Q: What does r2SCAN give for Hf4Ru7As6 (space group Im-3m)?
A: The G is 91 GPa and the Young's modulus is 240 GPa.